DFT results

Si-Ge bond breaking by F⁻(aq) in SiGe modeled as a Si(GeH₃)F₂-GeH₃ cluster, 1 M etchant, 3 more waters treated explicitly, associative channel / PBE0-D3(BJ)/SMD//B3LYP-D4 (remark: this method missed its lab check; no saddle was found, so a constrained structure stands in for it) / G(TS1) − G(separated reactants) for Si–F formation at 25 °C: 34.1 kJ/mol
cleavage of the Si–H bond in the SiGe cluster model Si(GeH₃)(SiH₃)₂–H by HF in aqueous solution, 1 M etchant, 3 more waters treated explicitly, associative channel / LC-ωPBE-D3(BJ)/SMD//B3LYP-D4 (remark: this method missed its lab check; in ωB97M-V/SMD it lies below a neighboring minimum, so is no barrier from that side) / Gibbs activation energy ΔG‡ of TS1 measured from the separate reactants (2 H transfers with formation of the Si-F bond, 25 °C): 82.9 kJ/mol
aqueous oxidation of the Si-Si bond of SiF-Si at a corner of a ten-atom cage cut from silicon and capped with H, as on a (111) face (a cluster model of silicon) by peracetic acid, 3 more waters included explicitly, 1 mol dm⁻³ etchant, oxidation proceeds stepwise / ωB97M-V/C-PCM//B3LYP-D4 (remark: this method missed its lab check; in ωB97M-V/SMD it lies below a neighboring minimum, so is no barrier from that side) / G_rel of the Si–O bond-forming, H-transfer transition state TS1 (25 °C, zero at separated reactants): 79.9 kJ/mol
NH₃ attack on a GeH₂(SiH₃)-SiH₃ cluster representing SiGe with Ge–Si bond rupture in aqueous medium, 3 extra explicit H2O, [etchant] = 1 M, direct route, no adduct / r²SCAN-D4/SMD//B3LYP-D4 (remark: this method missed its lab check; no saddle was found, so a constrained structure stands in for it) / Gibbs energy at 25 °C of transition state 1 (Ge–N formation with Ge–Si scission) with respect to the infinitely separated reactants: 172.7 kJ/mol
Si–N bond cleavage by H₃PO₄ together with H₃O⁺ in the silicon nitride cluster model Si(NHSiH₃)₃-NH₂ in aqueous solution, associative mechanism, 3 additional explicit waters, preformed etchant complex at 1 mol/L / r²SCAN-D4/SMD//B3LYP-D4 (remark: this method missed its lab check; in ωB97M-V/SMD it lies below a neighboring minimum, so is no barrier from that side) / G(TS1) − G(separated reactants) for Si–O formation at 25 °C: -12.4 kJ/mol
Si–Si oxidation by HO₂⁻(aq) in silicon modeled as the SiF₃-SiH₃ cluster, 3 more waters included explicitly, 1 mol dm⁻³ etchant, oxidation proceeds stepwise / PBE0-D3(BJ)/SMD//B3LYP-D4 (remark: this method missed its lab check; no saddle was found, so a constrained structure stands in for it) / G(TS1) − G(separated reactants) for Si–O formation at 25 °C: 29.2 kJ/mol
aqueous cleavage of the Si-Si bond of Si(OH)-Si across the dimer of a nine-atom cage cut from Si(100) and capped with H (a cluster model of silicon) by HF, 1 M etchant, 3 more waters treated explicitly, associative channel / LC-ωPBE-D3(BJ)/SMD//B3LYP-D4 (remark: this method missed its lab check; in ωB97M-V/SMD it lies below a neighboring minimum, so is no barrier from that side) / Gibbs activation energy ΔG‡ of TS1 measured from the separate reactants (2 H transfers with formation of the Si-F bond, 25 °C): 54.6 kJ/mol
the aqueous cleavage of the Si-Si bond of Si(SiH3)(PH2)(OH)-SiH3 (a cluster model of silicon with phosphorus) by water, 3 further explicit waters, in pure water, associative path / LC-ωPBE-D3(BJ)/SMD//B3LYP-D4 (remark: this method missed its lab check; in ωB97M-V/SMD it lies below a neighboring minimum, so is no barrier from that side) / Gibbs activation energy ΔG‡ of TS1 measured from the separate reactants (2 H transfers with formation of the Si-O bond, 25 °C): 96.9 kJ/mol
the aqueous oxidation of the Si-Si bond of Si(OH)3-SiH3 (a cluster model of silicon) by H2O2, 2 further explicit waters, etchant at 1 mol/L, multistep oxidation / DLPNO-CCSD(T)/CBS//B3LYP-D4 plus ωB97M-V/SMD solvation (remark: this method missed its lab check; in ωB97M-V/SMD it lies below a neighboring minimum, so is no barrier from that side) / Gibbs activation energy ΔG‡ of TS1 measured from the separate reactants (2 H transfers with formation of the Si-O bond, 25 °C): 87.3 kJ/mol / Gibbs energy ΔG of transition state 2 (transfer of hydrogen) relative to the infinitely separated reactants at 25 °C: 84.7 kJ/mol
cleavage of the Ge–Sn bond by aqueous HF₂⁻ in the GeH₃-SnH₃ cluster model of GeSn, 3 extra explicit H2O, [etchant] = 1 M, direct route, no adduct / ωB97M-V/C-PCM//B3LYP-D4 (remark: this method missed its lab check; no saddle was found, so a constrained structure stands in for it) / Gibbs energy at 25 °C of transition state 1 (Ge–F formation with Ge–Sn scission) with respect to the infinitely separated reactants: 125.0 kJ/mol / ΔG(separated reactants → transition state 2) for forming the Ge–O bond at 25 °C: 124.0 kJ/mol
aqueous acid attack by H₃O⁺ on cluster-modeled SiO₂ (Si(OSiH₃)₃-OSiH₃) with hydrolytic Si-O bond rupture, 1 M etchant, 3 more waters treated explicitly, associative channel / ωB97M-V/C-PCM//B3LYP-D4 (remark: this method missed its lab check; the vibrations don't confirm a saddle; probably too high, as the hydronium must stay beside the bond) / G(TS1) − G(separated reactants) for Si–O formation at 25 °C: 109.2 kJ/mol
aqueous oxidation of the Si-Si bond of SiH(OSiH3)2-SiH3 (a cluster model of silicon's native oxide) by HO2⁻, 3 more waters included explicitly, 1 mol dm⁻³ etchant, oxidation proceeds stepwise / ωB97M-V/SMD//B3LYP-D4 (remark: this method missed its lab check; no saddle was found, so a constrained structure stands in for it; in ωB97M-V/SMD it lies below a neighboring minimum, so is no barrier from that side) / G(TS1) − G(separated reactants) for Si–O formation at 25 °C: 15.8 kJ/mol
oxidation of the Si–H bond in the silicon cluster model Si(SiH₃)F₂–H by HO₂⁻ in aqueous solution, 3 more waters included explicitly, 1 mol dm⁻³ etchant, oxidation proceeds stepwise / DLPNO-CCSD(T)/CBS//B3LYP-D4 plus ωB97M-V/SMD solvation (remark: this method missed its lab check; no saddle was found, so a constrained structure stands in for it) / G(TS1) − G(separated reactants) for Si–O formation at 25 °C: 18.9 kJ/mol
aqueous oxidation of the Si-Si bond of Si(OSiH3)3-SiH3 (a cluster model of silicon under its native oxide) by peracetic acid, 3 more waters included explicitly, 1 mol dm⁻³ etchant, oxidation proceeds stepwise / r²SCAN-D4/SMD//B3LYP-D4 (remark: this method missed its lab check; in ωB97M-V/SMD it lies below a neighboring minimum, so is no barrier from that side) / G_rel of the Si–O bond-forming, H-transfer transition state TS1 (25 °C, zero at separated reactants): 65.4 kJ/mol
oxidation of the Si–Ge bond in the SiGe cluster model Si(GeH₃)(OH)₂-GeH₃ by ClO⁻ in water, 3 more waters included explicitly, 1 mol dm⁻³ etchant, oxidation proceeds stepwise / PBE0-D3(BJ)/SMD//B3LYP-D4 (remark: this method missed its lab check; the vibrations don't confirm a saddle) / G(TS1) − G(separated reactants) for Si–O formation at 25 °C: 45.0 kJ/mol
Ge-H cleavage reaction between F⁻(aq) and the GeH(SiH₃)(OH)-H cluster model of SiGe, 1 M etchant, 3 more waters treated explicitly, associative channel / PBE0-D3(BJ)/SMD//B3LYP-D4 (remark: this method missed its lab check; no saddle was found, so a constrained structure stands in for it) / G(TS1) − G(separated reactants) for Ge–F formation at 25 °C: 66.7 kJ/mol / Gibbs free energy of TS2 (Ge–H bond cleavage) relative to the separated reactants at 25 °C: 145.5 kJ/mol
wet-etch reaction in which aqueous OH⁻ breaks the Ge-Ge bond of germanium modeled as a GeH(GeH₃)F-GeH₃ cluster, 1 M etchant, 3 more waters treated explicitly, associative channel / PBE0-D3(BJ)/SMD//B3LYP-D4 (remark: this method missed its lab check; no saddle was found, so a constrained structure stands in for it) / G(TS1) − G(separated reactants) for Ge–O formation at 25 °C: 31.4 kJ/mol / ΔG‡ of TS2 (Ge–Ge scission, 25 °C) measured from the separated reactants: 68.6 kJ/mol
HF-promoted aqueous hydrolysis of the Si-Si bond of Si(OH)₃-SiH₃ (Si cluster model), 1 M etchant, 3 more waters treated explicitly, associative channel / PBE0-D3(BJ)/SMD//B3LYP-D4 (remark: this method missed its lab check; in ωB97M-V/SMD it lies below a neighboring minimum, so is no barrier from that side) / G(TS1) − G(separated reactants) for Si–O formation at 25 °C: 74.4 kJ/mol
aqueous oxidation of the Si-Si bond of Si(OH)-Si across the dimer of a nine-atom cage cut from Si(100) and capped with H (a cluster model of silicon) by peracetic acid, 3 more waters included explicitly, 1 mol dm⁻³ etchant, oxidation proceeds stepwise / ωB97M-V/SMD//B3LYP-D4 (remark: this method missed its lab check; in ωB97M-V/SMD it lies below a neighboring minimum, so is no barrier from that side) / G_rel of the Si–O bond-forming, H-transfer transition state TS1 (25 °C, zero at separated reactants): 71.6 kJ/mol
aqueous cleavage of the Si-N bond of Si(OH)3-NHSiH3 (a cluster model of silicon nitride) by H2O2 (keeping its O-O bond), 1 M etchant, 3 more waters treated explicitly, associative channel / PBE0-D3(BJ)/SMD//B3LYP-D4 (remark: this method missed its lab check; in ωB97M-V/SMD it lies below a neighboring minimum, so is no barrier from that side) / G_rel of the Si–O bond-forming, H-transfer transition state TS1 (25 °C, zero at separated reactants): 81.1 kJ/mol / Gibbs energy ΔG of transition state 2 (transfer of hydrogen) relative to the infinitely separated reactants at 25 °C: 75.7 kJ/mol
the aqueous oxidation of the Ge-Si bond of Ge(GeH3)2(OH)-SiH3 (a cluster model of SiGe) by peracetic acid, 3 further explicit waters, etchant at 1 mol/L, multistep oxidation / LC-ωPBE-D3(BJ)/SMD//B3LYP-D4 (remark: this method missed its lab check; the vibrations don't confirm a saddle) / G(TS1) − G(separated reactants) for Si–O formation at 25 °C: 74.9 kJ/mol
the aqueous cleavage of the Si-O bond of Si(OSi(OH)3)2F-OSi(OH)3 (a cluster model of SiO2) by water, 3 further explicit waters, in pure water, associative path / ωB97M-V/SMD//B3LYP-D4 (remark: this method missed its lab check; in ωB97M-V/SMD it lies below a neighboring minimum, so is no barrier from that side) / G(TS1) − G(separated reactants) for Si–O formation at 25 °C: 41.8 kJ/mol
the aqueous cleavage of the Si-N bond of Si(OH)3-NHCH3 (a cluster model of SiCN) by water, 3 further explicit waters, in pure water, associative path / r²SCAN-D4/SMD//B3LYP-D4 (remark: this method missed its lab check; in ωB97M-V/SMD it lies below a neighboring minimum, so is no barrier from that side) / G_rel of the Si–O bond-forming, H-transfer transition state TS1 (25 °C, zero at separated reactants): 30.7 kJ/mol / ΔG(TS2, 2 H transfers) vs. separated reactants at 25 °C: 22.1 kJ/mol
hydrolytic Si–O scission aided by H₃PO₄(aq) in the Si(OSiH₃)₂(CH₃)-OSiH₃ cluster representing a low-k SiCOH dielectric, 1 M etchant, 3 more waters treated explicitly, associative channel / ωB97M-V/C-PCM//B3LYP-D4 (remark: this method missed its lab check; in ωB97M-V/SMD it lies below a neighboring minimum, so is no barrier from that side) / Gibbs activation energy ΔG‡ of TS1 measured from the separate reactants (2 H transfers with formation of the Si-O bond, 25 °C): 112.5 kJ/mol